Within DFT (r2SCAN), La$_{8}$RuIn$_{2}$ in C2/m is found to have a magnitude of the In quadrupole coupling constant of 95.7 MHz and a frequency of the uppermost In NQR line of 14.6 MHz.

Ta$_{2}$VMn in P4/mmm was studied in DFT (r2SCAN), where its mean atomic volume equals 15.0 Å3/atom.

Within DFT (r2SCAN), Eu4CmO(BO3)3 in Cm is found to have a calculated band gap including spin-orbit coupling of 0.00 eV.

YNi3Ga2 in P-62m was studied in DFT (r2SCAN), where its interband imaginary permittivity ε″ at 3 eV equals 10 and its interband imaginary permittivity ε″ at 5 eV equals 7.5.

Within DFT (r2SCAN), TiRuPt in Cm is found to have a perceptual lightness L* of 83, a CIELAB a* of -1, a b* (CIELAB color) of -1 and a chroma (C*$_{ab}$) of 1.

V$_{6}$AuSn in Amm2 was studied in DFT (r2SCAN), where its elastic stiffness C11 equals 272 GPa, its elastic stiffness C12 equals 113 GPa, its elastic stiffness C13 equals 61.0 GPa, its elastic stiffness C22 equals 197 GPa, its elastic stiffness C23 equals 111 GPa and its elastic stiffness C33 equals 208 GPa.

TlCu$_{2}$SnCl$_{8}$ in P-1 was studied in r²SCAN+rVV10 shifted to the HSE06 gap, where its zero-frequency electronic refractive index equals 2.15, its ε$_{inf}$ equals 4.64, its refractive index at 589 nm equals 1.86, its birefringence Δn at long wavelengths equals 0.444, its birefringence value (Δn) at λ = 589 nm equals 0.231 and its E$_{onset}$ (direct absorption, α = 1/μm) equals 1.05 eV.

Within r²SCAN+rVV10, Tl$_{2}$InUTe$_{4}$ in P2/m is found to have an average QTAIM atomic volume of Tl of 32.3 Å3, an average QTAIM atomic volume of In of 21.7 Å3, an average QTAIM atomic volume of U of 23.8 Å3 and an average QTAIM atomic volume of Te of 41.0 Å3.

C$_{24}$H$_{27}$N$_{3}$O$_{8}$SZn in P1 was studied in hybrid DFT (HSE06), where its calculated smallest direct gap equals 3.52 eV and its calculated band gap including spin-orbit coupling equals 3.50 eV.

C$_{11}$H$_{5}$F$_{4}$NO in P-1 was studied in r²SCAN+rVV10, where its band gap pressure coefficient equals -59.3 meV/GPa, its calculated hydrostatic deformation potential of the gap (dE_g/dlnV) equals 0.82 eV, its calculated change in the smallest direct energy gap per unit volumetric strain equals 1.28 eV and its hydrostatic bulk modulus equals 13.8 GPa.

Within r²SCAN+rVV10, Pt$_{2}$Bi$_{2}$Te in P2$_{1}$/m is found to have a 5s-projected electron count per Te site in the occupied bands of 1.9, an occupied Te 5s band center relative to the Fermi level of -11.67 eV, a 5p-projected electron count per Te site in the occupied bands of 4.2 and an occupied Te 5p band center relative to the Fermi level of -3.43 eV.

Within DFT (r2SCAN), Ti$_{2}$AuZn$_{3}$ in Fmmm is found to have an enthalpy of formation of -0.31 eV atom⁻¹.

LiCm(CO$_{3}$)$_{2}$ in C2/c was studied in DFT (r2SCAN), where its electron band mass equals 16.00 m_e.

Within DFT (r2SCAN), Cu3MoS4 in P-43m is found to have a ħω_p of 0.96 eV, a √⟨v_F²⟩ of 1.01 ×10⁵ m/s, an interconnect figure of merit ρλ of 58.6 ×10⁻¹⁶ Ω m² and a spin polarization P of the electric current of 100 %.

Within DFT (r2SCAN), Co$_{4}$RuGa$_{5}$ in P4/mmm is found to have a normalized volume derivative of the magnetic moment, (V/M)(dM/dV) of 4.19 and a hydrostatic bulk modulus of 177 GPa.

Within DFT (r2SCAN), Ti$_{2}$NiGa$_{3}$ in Pmm2 is found to have a 4p-projected electron count per Ga site in the occupied bands of 2.4 and an occupied Ga 4p band center relative to the Fermi level of -3.82 eV.